First-principles data

1. Ga5P4As in R3m: DFT (PBEsol) average volume per atom 20.6 Å³ per atom